Task: estimate the DFT (PBEsol) result for a single Rh atom adsorbed on clean InAs(110) (remark: the same calculation in r2SCAN+rVV10 missed its lab check on barriers; the adatom is metastable, as it's lower once it enters or rearranges the surface; it lies within the top layers, so is no ordinary adatom).
Answer: hopping diffusion barrier E_hop along the lowest-barrier direction 0.672 eV and hopping diffusion barrier E_hop along the next-easiest direction after the easiest 1.851 eV

Task: estimate the harmonic transition-state theory on optB88-vdW//rev-vdW-DF2 result for the reaction Mo(Cp)* → Mo* + (Cp)* on Mo(110) precovered with 10.7 O per nm² (1.12 nm² cell) (remark: the same calculation in rev-vdW-DF2 missed its lab check on clean surfaces' barriers; the layer has a lower arrangement that the search missed; the saddle has no imaginary mode on a rigid slab; the layer rearranges into a higher form than its reference, and a lower one may exist; DFT didn't follow the whole path).
Answer: log10(k_1/s⁻¹), forward step, T = 200 °C -17.8, log10(k_1/s⁻¹), forward step, T = 300 °C -12.6 and log10(k_1/s⁻¹), forward step, T = 400 °C -9.0

Q: What does r2SCAN meta-GGA give for an O atom (neighbours Zn at 2.00 Å (which has 5 O), In at 2.11 Å (5 O), In at 2.12 Å (5 O), Ga at 2.15 Å (4 O); 2.66 Å from the defect) at an O vacancy holding one H (charge +1; as H on metal; the missing O was bonded to 2 In and 1 Ga; nearest metals Ga at 1.7 Å, In at 2.2 Å, In at 2.3 Å, Zn at 2.7 Å and Zn at 3.5 Å) in amorphous oxide with a metal composition of In:Ga:Zn = 4:2:3 (remark: such values missed their lab check; a learned potential made the glass)?
A: The ¹⁷O quadrupolar coupling constant C_Q is -2.81 MHz and the EFG asymmetry parameter η is 0.70.

Q: What does r2SCAN+rVV10 give for the band of the Si-H stretch of SiH bonded to four Si (one mode per cell) at the reacting site after the step BH3(g) → BH2* + H* (at an adatom and the nearest rest atom (bare Si and bare Si)) on clean Si(111)-2×2 with adatoms (cell covering 1.5 square nanometres) (remark: the product may have lower forms)?
A: The average length of the bonds undergoing the stretching vibration is 1.497 angstrom and the bond-parallel Cartesian force constant k_∥ between the two bonded atoms is 15.9 eV/Å².

Q: What does r2SCAN+rVV10 give for monoclinic (P21/c) Hf0.5Zr0.5O2 with Al on 12.5% and Ti on 6.25% of cation sites and compensating vacancies on 3.12% of O sites (0 GPa, Hf13Zr13Al4Ti2O62 quasirandom supercell, single configuration) (remark: not checked against measurements; a more distorted form of the stress-free polar phase is lower)?
A: The E − E_Pca2_1 is -55.8 meV per formula unit.

Task: estimate the LAK on r2SCAN geometries result for an In atom (bonded to 5 O at 2.05 to 2.22 Å) in amorphous In-Ga oxide (In:Ga = 2:1) (defect-free, quenched sample 2) (remark: such values missed their lab check, which had only other elements; a learned potential made the glass).
Answer: ¹¹⁵In quadrupolar coupling constant C_Q -307 MHz

Task: estimate the r2SCAN meta-GGA result for the 10 O atoms (those within 4 Å of the defect) at interstitial H (charge -1; as H on metal; nearest metals Ga at 1.5 Å, Zn at 2.3 Å, Ga at 2.5 Å, Ga at 2.9 Å and Zn at 3.0 Å) in amorphous InGaZnO4 (a-InGaZnO4) (remark: not checked against measurements; a learned potential made the glass; the structure isn't a minimum in HSE06; usually not the lowest form at this charge; without the cell's charged background, about 0.2 eV higher per unit of positive charge).
Answer: mean O 1s ΔBE (initial state, same atoms, defective minus defect-free) 0.06 eV

Task: estimate the transition-state theory on RPBE result for a single Ru adatom on Co(0001) with Ta in a quarter of its top layer (remark: not checked against measurements; the added element's arrangement is assumed).
Answer: k_hop per path along the easiest direction (T = 25 °C) 13000 s⁻¹, k_hop per path along the easiest direction (T = 100 °C) 560000 s⁻¹, k_hop per path along the easiest direction (T = 250 °C) 4.3e+07 s⁻¹ and k_hop per path along the easiest direction (T = 400 °C) 4.7e+08 s⁻¹

Q: What does RPBE give for one Bi adatom on pristine θ-TaN(0001) with Ta termination (unreacted with the surface) (remark: the same calculation in r2SCAN+rVV10 missed its lab check)?
A: The −E_ads, relative to the free atom (positive for stable adsorption) is 4.06 eV.

Task: estimate the optB88-vdW//rev-vdW-DF2 result for Hf(NH3)Cl2 adsorbed on HfN(100) exposing both Hf and N atoms (remark: the same calculation in rev-vdW-DF2 missed its lab check; the program warned about an electronic state).
Answer: formation energy relative to Hf(s), HCl(g), NH3(g) and H2(g) -5.60 eV

Q: What does a collision-limit estimate on PBE0-D3(BJ) give for the gas-phase reaction Zr(NMe2)4(NHMe2) → Zr(NMe2)4 + HNMe2 (remark: not checked against measurements; at the collision or kT/h limit)?
A: The log10(k∞,max/s⁻¹) at 200 °C is 13.0.

Q: What does PBEsol + a Boltzmann size-effect model give for beta-WB (space group Cmcm) (averaged over orientations, single crystal with fully diffuse surfaces) (remark: not checked against measurements; its bulk resistivity comes from a calculation that missed its lab check)?
A: The thin-film resistivity at 295 K and 5 nm thickness is 20.5 μΩ-cm, the thin-film resistivity at 295 K and 10 nm thickness is 16.8 μΩ-cm, the thin-film resistivity at 295 K and 20 nm thickness is 14.9 μΩ-cm and the thin-film resistivity at 295 K and 50 nm thickness is 13.9 μΩ-cm.

Task: estimate the HSE06-D3(BJ)//r2SCAN+rVV10 with a ωB97M-V cluster correction result for the etch step (*O)3Si(CH3) + H2O(g) → (*O)2Si(CH3)(OH) + *OH (H2O breaking the Si-O back bond) on amorphous SiO2 with 4.1 Si-CH3 per nm² (at the Si that starts bonded to O at 1.62, O at 1.64, O at 1.67 and C at 1.85 Å, whose 1.62 Å bond breaks, 1.45 nm² cell) (remark: r2SCAN+rVV10 missed its lab check on barriers; may include the release of crowding strain; one patch of a glass that a learned potential made; one site of one small amorphous model).
Answer: ΔE‡ relative to the adsorbed reactants 1.54 eV, ΔE‡ measured from the separated reactants 1.20 eV and reverse barrier 0.86 eV

Q: What does RPBE on rescaled r2SCAN geometries give for a free-standing 2.97 nm thick (101) film of WSi2 (space group I4/mmm) (30 atomic layers, both faces Si-terminated and cut 0.99 Å above the next W layer) (remark: not checked against measurements)?
A: The energy per atom relative to the bulk crystal at 0 K is 0.112 eV atom⁻¹ and the excess energy normalized by the nominal surface area at 0 K is 1.95 J/m2.

Q: What does RPBE//rev-vdW-DF2 give for CH2C(O)O adsorbed on the Ru(10-15) surface (remark: the same calculation in rev-vdW-DF2 missed its lab check)?
A: The energy of formation from CH4(g), H2O(g) and H2(g) is 2.43 eV.

Q: What does transition-state theory on r2SCAN+rVV10 give for the reaction N-H* + MoOF4 → N-MoF4(OH)* on AlN(0001) slab in which three of every four top aluminum atoms carry NH2 and the fourth carries NH3 (supercell area 1.00 nm², p_gas = 10 Pa) (remark: this method missed its lab check on sticking probabilities; a lower path may exist; includes a surface proton's move; other bonds change too; the polar slab has an unscreened field; with estimated vibrations)?
A: The log10 A (s⁻¹), reaction from the adsorbed state, 250 °C is 14.6 and the log10 of the rate constant from the adsorbed state in s⁻¹ at 250 °C is 6.6.